Crystal  Space group  Case  Theory  Remark  Lowest optical phonon at the zone centre (negative if imaginary) [cm⁻¹]
Cu2HgSiS2Se2  Fmm2  -  PET-OMat-S+D3(BJ) (machine-learned potential)  -  25.05
VRhTe  F-43m, No. 216  -  r2SCAN  -  161.4
LaCuCdAs2  P3m1  -  PET-OMAD-S (machine-learned potential)  -  57.37
CaCo2Sn7  I4/mmm  -  MACE-MPA-0 (machine-learned potential)  -  38.98
ordered ScBiTe0.5Se0.5  P4mm, No. 99  -  HSE06  -  -67.92
C8H4Cl2N2  C2/c, No. 15  -  PET-MAD-S 1.6+D3(BJ) (machine-learned potential)  -  35.80
Fe3CuO  Pm-3m, No. 221  -  BEEF-vdW  -  102.8
AgAuO2  Cmcm, No. 63  -  MACE-MPA-0 (machine-learned potential)  -  -27.38
CeRu2BP  Cmcm, No. 63  -  r2SCAN  -  96.36
CH4  I-43m, No. 217  at 1 gigapascals  rVV10  doubtful: two programs disagree under rVV10  197.4
ordered EuZnGe0.5Sn0.5  P-6m2, No. 187  -  HSE06  doubtful: it relaxed to a cell whose proportions differ from the given one's by over 8%  51.53
KMoOsO6  P312, No. 149  -  PET-OMat-S (machine-learned potential)  -  73.08
Ga7P2AsSb4  R3m, No. 160  -  PET-OMAD-S (machine-learned potential)  -  27.65
ordered SnS0.25Te0.75  R3m, No. 160  -  MACE-MPA-0 (machine-learned potential)  -  36.04
PbHg3STe3  Pmm2, No. 25  -  PET-OMAD-S (machine-learned potential)  -  11.01
In2Cu3  R-3m, No. 166  -  PET-OMat-S (machine-learned potential)  -  45.83
Na3TaSeTe3  R3m  -  PBEsol  -  55.09
ordered Sr0.5Ca0.5HfO3  P4/mmm, No. 123  -  SevenNet-0 (machine-learned potential)  -  -129.5
Zr2HgSn  P4/mmm, No. 123  -  PET-OMat-S (machine-learned potential)  -  71.90
In5AlN3Sb3  Amm2, No. 38  -  MACE-MPA-0 (machine-learned potential)  -  -216.8
NaBe4As2P  C2/m, No. 12  -  SevenNet-0 (machine-learned potential)  -  63.85
La2FeTiSe6  Fm-3m, No. 225  -  MACE-MPA-0 (machine-learned potential)  -  -99.04
LiVSe2  R3m, No. 160  -  PBEsol  -  152.7
CrPt6Tl  P4/mmm  -  SevenNet-l3i5 (machine-learned potential)  -  55.58